Calculated properties

PbMn2O6 (space group P-31m, no. 162) by DFT-PBEsol (remark: not the ground state) => stiffness matrix element C13 65.02 GPa, stiffness matrix element C33 103.5 GPa, stiffness matrix element C44 69.45 GPa, maximum atom-resolved spin moment 2.331 μB, Poisson's ratio (Hill) 0.236, longitudinal sound speed in the polycrystalline material 5.401 km s⁻¹
ScCu2GaO4 (space group P-3m1, no. 164) by DFT-PBEsol => compression modulus 154 GPa
SrTaN2 (space group R-3m, no. 166) by DFT-HSE06 => density of states within about 0.2 eV of the Fermi energy 0.278 states/eV per atom, mean Fermi velocity ⟨vF⟩ 6.811 10⁵ m/s
Ba2GaTaO6 (space group Fm-3m, no. 225) by DFT (LDA) (remark: without LO-TO splitting) => highest phonon wavenumber at q = 0 (without LO–TO splitting) 811 cm^-1